Calculated properties

| Crystal | System | Functional | Remark | Result |
|---|---|---|---|---|
| (101) surface of α-cristobalite SiO2 with 4.9 Q³ silanols per nm² | reaction O-SiH(OH)2* + H2O → O-Si(OH)3* + H2 (co-reactant's ligand exchange; following O-H* + SiH(NMe2)3 → O-SiH(NMe2)2* + HNMe2 and then O-SiH(NMe2)2* + H2O → O-SiH(NMe2)(OH)* + HNMe2 and then O-SiH(NMe2)(OH)* + H2O → O-SiH(OH)2* + HNMe2; the grafted Si is bonded to one O of the surface), periodic cell with a 1.63 nm² cross section | transition-state theory on r²SCAN+rVV10 | this method missed its lab check on barriers; a higher saddle may lie on the way | log10 of the rate of crossing the barrier in s⁻¹ (from the gas at 1 Torr, per free site, 100 °C) -10.2; log10 of the rate of crossing the barrier in s⁻¹ (from the gas at 1 Torr, per free site, 200 °C) -7.6; log10 of the rate of crossing the barrier in s⁻¹ (from the gas at 1 Torr, per free site, 300 °C) -5.9; log10 of the rate of crossing the barrier in s⁻¹ (from the gas at 1 Torr, per free site, 400 °C) -4.7; log10 of the rate constant of crossing the barrier in s⁻¹ (from the adsorbed state, 100 °C) -8.8; log10 of the rate constant of crossing the barrier in s⁻¹ (from the adsorbed state, 200 °C) -4.3 |
| 2×1-reconstructed clean Ge(001) | reaction Si3H8(g) → SiH(SiH3)2* + H* (dissociative adsorption; SiH(SiH3)2 goes to the Sn atom and H to the Ge atom) at neighbouring atoms of two dimers in one row (bare Ge and bare Sn), 2.56 nm² slab cell | transition-state theory on HSE06-D3(BJ)//r²SCAN+rVV10 | r2SCAN+rVV10 missed its lab check on barriers; a state with two lone dangling bonds may have a lower, spin-polarized form | log10 of the rate of crossing the barrier in s⁻¹ (from the gas at 1 Torr, per free site, 300 °C) 1.7; log10 of the rate of crossing the barrier in s⁻¹ (from the gas at 1 Torr, per free site, 400 °C) 1.6; log10 of the rate of crossing the barrier in s⁻¹ (from the gas at 1 Torr, per free site, 500 °C) 1.5; log10 of the rate constant of crossing the barrier in s⁻¹ (from the adsorbed state, 300 °C) 5.3; log10 of the rate constant of crossing the barrier in s⁻¹ (from the adsorbed state, 400 °C) 6.5; log10 of the rate constant of crossing the barrier in s⁻¹ (from the adsorbed state, 500 °C) 7.3 |
| Si0.5Ge0.5(100)-(2×1):Cl (one Cl per dimer atom) | etch step H(g) → H (on the site's neighbour Si), with none of the surface's bonds parted (the first reaction of H• near the Si-Si back bond of (*Si)2SiCl2; once the site has reacted with 1 Cl2), near the site: one Si that starts bonded to Si at 2.33, Si at 2.35, Si at 2.35 and Ge at 2.41 Å, 1.22 nm² cell | transition-state theory on HSE06-D3(BJ)//r²SCAN+rVV10 with a CCSD(T) cluster correction | this method missed its lab check on barriers; another bond may react more easily; includes the strain of a crowded layer; one random arrangement of the alloy; semilocal DFT tends to lower or remove radicals' barriers; the saddle may be that of another motion | log10 of the rate of crossing the barrier in s⁻¹ (from the gas at 1 Torr, per free site, 25 °C) 2.6; log10 of the rate of crossing the barrier in s⁻¹ (from the gas at 1 Torr, per free site, 250 °C) 3.7; log10 of the rate of crossing the barrier in s⁻¹ (from the gas at 1 Torr, per free site, 600 °C) 4.4 |
| amorphous InGaZnO4 with 6.9 × 10¹⁴ OH groups/cm² | reaction OH* + NH3 → NH2* + H2O (surface group's replacement), periodic cell with a 1.16 nm² cross section | transition-state theory on r²SCAN+rVV10 | not checked against measurements; a higher saddle may lie on the way; one patch of a glass that a learned potential made; the barrier may be largely the molecule's release from another site; the products lie above the transition state | log10 of the rate of crossing the barrier in s⁻¹ (from the gas at 1 Torr, per free site, 200 °C) 3.5; log10 of the rate of crossing the barrier in s⁻¹ (from the gas at 1 Torr, per free site, 300 °C) 3.2; log10 of the rate of crossing the barrier in s⁻¹ (from the gas at 1 Torr, per free site, 400 °C) 2.9; log10 of the rate constant of crossing the barrier in s⁻¹ (from the adsorbed state, 100 °C) 1.9; log10 of the rate constant of crossing the barrier in s⁻¹ (from the adsorbed state, 200 °C) 4.1; log10 of the rate constant of crossing the barrier in s⁻¹ (from the adsorbed state, 300 °C) 5.5 |